Simulation summary

| Formula | System | Theory | Remark | Result |
|---|---|---|---|---|
| H/Si(110) (H-capped everywhere but the reacting site) | band of the bend of H bonded to Ge and Si (the higher in wavenumber of 2 such; one mode per cell) at the reacting site after the step GeH3* → GeH* + H2(g) (at two bonded surface atoms (Si-GeH3 and Si-H)), 1.3 nm² per periodic cell | r2SCAN+rVV10 | not checked against measurements; the product may have lower forms | integrated IR absorption intensity per cell, polarised along the surface normal 3.4 km/mol |
| a-Ga-Zn-O (cation ratio Ga:Zn = 1:2) | Zn atom (neighbours O at 1.96, 2.01 and 2.05 Å; H at 1.70 Å; nearest metal Zn at 2.90 Å; 1.7 Å from the defect) at an O vacancy holding two H (charge 0; as two H on metals; the missing O was bonded to 4 Zn; nearest metals Zn at 1.6 Å, Zn at 1.8 Å, Zn at 2.3 Å, Zn at 2.6 Å and Zn at 3.4 Å) | LAK on r2SCAN geometries | such values missed their lab check; a learned potential made the glass | ⁶⁷Zn quadrupole coupling constant (C_Q) 15.9 MHz; quadrupolar asymmetry parameter ηQ 0.64 |
| V_Si near the Si₄O₅N₂/Si(001) interface | d = 0.6 Å into Si from interface 2, site coordinated by 2 O and 2 Si atoms | HISS | one site in one model; a nearby site is lower; a lower state of another sort isn't counted; the defect moves or rebonds away from this site; includes a wider rearrangement of the stack; the carrier is trapped on other atoms nearby; its rebonding leaves an atom further out short of a bond; the same calculation in HSE06 missed its lab check | disproportionation energy U_eff for 2 D^q → D^(q+1) + D^(q−1), q = 0 1.45 eV |
| single Co adatom on Pb-substituted Cu(100) (Pb in 1/4 of the top layer) | - | transition-state theory on r2SCAN+rVV10 | not checked against measurements; the adatom is metastable, as it's lower once it enters or rearranges the surface; the added element's arrangement is assumed | surface-diffusion hop rate per path, lowest-barrier direction, 25 °C 2800 s⁻¹; surface-diffusion hop rate per path, lowest-barrier direction, 100 °C 190000 s⁻¹; surface-diffusion hop rate per path, lowest-barrier direction, 250 °C 2.3e+07 s⁻¹; surface-diffusion hop rate per path, lowest-barrier direction, 400 °C 3.4e+08 s⁻¹ |